We ran HSE06 ΔSCF on r2SCAN geometries on an O atom (neighbours Ga at 1.87 Å (which has 4 O), Zn at 1.97 Å (3 O), In at 2.17 Å (5 O), Zn at 2.34 Å (3 O); 2.69 Å from the defect) at interstitial H (charge -1; as H on metal; nearest metals Zn at 1.6 Å, Zn at 1.8 Å, Zn at 3.3 Å, Ga at 3.4 Å and Ga at 3.7 Å) in low-density amorphous InGaZnO₄ (5.24 g/cm³) (remark: not checked against measurements; a learned potential made the glass; usually not the lowest form at this charge; without the cell's charged background, about 0.2 eV higher per unit of positive charge) and found that its O 1s core-level shift (CLS) from the mean O binding energy in the pristine film is -0.44 eV.
When an O atom (of a hydroxyl; neighbours In at 2.15 Å (which has 6 O), In at 2.27 Å (5 O), In at 2.48 Å (6 O); H at 0.969 Å; 0.97 Å from the defect) at interstitial H (charge -1; as a hydroxyl; nearest metals In at 2.6 Å, Ga at 2.7 Å, In at 2.7 Å, In at 2.7 Å and In at 2.8 Å) in amorphous InGaZnO_x (In/Ga/Zn molar ratio 10/1/1) is calculated with HSE06 ΔSCF on r2SCAN geometries (remark: a learned potential made the glass; it may ionize in a larger cell; metals trap two of the electrons, and in HSE06 such forms are almost never as stable as charge +1; without the cell's charged background, about 0.2 eV higher per unit of positive charge), the O 1s core-level shift (CLS) from the mean O binding energy in the pristine film is 1.71 eV.
When Ge substituting for Hf in hafnon (HfSiO₄) (charge 0, atom: O with 1 Si at 1.66 Å, 1 Ge at 1.92 Å and 1 Hf at 2.35 Å, 1.9 Å from the defect) is calculated with PBEsol ΔSCF on r2SCAN geometries (remark: such values missed their lab check), the O 1s core-level shift (CLS) referenced to the ideal bulk crystal is 0.38 eV.
We ran r2SCAN ΔSCF on a random atom in amorphous In-Ga oxide (In:Ga = 1:2) (defect-free) (remark: not checked against measurements; a learned potential made the glass) and found that its mean core-level binding-energy shift ΔEB of O 1s (5 sites bonded to 2 In and 1 Ga, zero at the O average of the defect-free film) is -0.16 eV, its mean core-level binding-energy shift ΔEB of O 1s (4 sites bonded to 2 In and 2 Ga, zero at the O average of the defect-free film) is -0.12 eV and its mean core-level binding-energy shift ΔEB of O 1s (3 sites bonded to 1 In and 2 Ga, zero at the O average of the defect-free film) is -0.08 eV.
When an O atom (bonded to 2 Si at 1.57 to 1.81 Å with an angle of 158°; 2.2 Å from the defect's centre; 2.1 Å into the amorphous SiO2 from the interface) at interstitial H (charge -1; 3.8 Å into the amorphous SiO2 from the interface) in a stack of SiO₂ on (001) silicon (model 2) is calculated with r2SCAN ΔSCF on HSE06 geometries (remark: atoms' shifts narrowly missed their lab check; one small model of the interface), the O 1s binding energy shift with respect to the same atom without the defect is -2.69 eV.
We ran PBEsol ΔSCF on HSE06 geometries on an O atom (bonded to 1 Si at 1.60 Å and 1 Zr at 2.06 Å with an angle of 103°; 2.6 Å from the defect's centre; 0.9 Å into the amorphous SiO2 from the interface) at interstitial H (charge -1; 1.1 Å into the orthorhombic Hf0.5Zr0.5O2 from the interface) in a stack of Hf₀.₅Zr₀.₅O₂ (orthorhombic, (100) orientation) on SiO₂ (amorphous) (remark: atoms' shifts narrowly missed their lab check; one small model of the interface; the alloy is an ordered stand-in) and found that its O 1s binding energy shift with respect to the same atom without the defect is -0.21 eV, its initial-state contribution to the O 1s core-level shift relative to the same atom without the defect is -0.17 eV and its final-state relaxation contribution to the O 1s BE shift vs. the same atom with no defect is -0.04 eV.
When S substituting for O in monoclinic Ga₂O₃ (charge +2, on the O site with 3 Ga at 1.84 to 1.94 Å, atom: O with 1 S at 1.69 Å and 2 Ga at 1.95 to 2.19 Å, 1.7 Å from the defect) is calculated with PBEsol ΔSCF on r2SCAN geometries (remark: such values missed their lab check), the O 1s XPS chemical shift vs. the equivalent site in the defect-free crystal is 2.34 eV and the O 1s core-level binding energy shift relative to the average over O sites in the perfect crystal is 2.12 eV.
We ran PBEsol ΔSCF on r2SCAN+rVV10 geometries on an O atom (in CH2O2; bonded to H and C) of reacted HCOOH (inserted into a surface Si-Si bond) on (2×1)-reconstructed Si(100) surface with one Si–OH and one Si–H per dimer, all Si–OH on the same side of the row (surface concentration Γ = 0.85 nm⁻²) (remark: not checked against measurements; other products may be lower) and found that its XPS chemical shift of O 1s vs. O bonded to H and C in the free HCOOH molecule is -3.30 eV.